According to SevenNet-0 (machine-learned potential), TaNbN2 (Pmm2) (Pmm2 order with 25% unlike pairs) has a formation energy from the elements of -0.94 eV/atom.